{"compound": "amorphous In-Zn-O with In:Zn = 1:1", "system": "O atom (bonded to 3 In and 1 Zn at 1.90 to 2.28 Å), quenched structure 5, no defects", "method": "HSE06 on r2SCAN geometries", "remark": "such values missed their lab check; a learned potential made the glass", "quadrupole coupling C_Q of ¹⁷O [MHz]": -2.19}